{"compound": "monoclinic ordered Sn0.25Ge0.75F2", "space_group": "C2", "method": "PBE", "V/N [Å3/atom]": 18.9}
{"compound": "Ta2AsP", "space_group": "Imm2", "system": "(010) surface, 8.5 Å film", "method": "PBE", "mean nearest-neighbour distance [Å]": 2.537, "height difference between the highest and lowest nuclei in the film [Å]": 7.116, "minimum nearest-neighbour distance [Å]": 2.461}
{"compound": "trigonal ordered CuIn0.5Ga0.5O2(10-10) surface", "space_group": "P-3m1", "system": "5.4 Å film", "method": "revPBE+D3(BJ)", "ionization potential [eV]": 4.91}
{"compound": "γ′-TaCo3", "method": "PBEsol", "unit-cell parameter a [Å]": 3.589, "expt.": "a = 3.647 Å (α, fcc)"}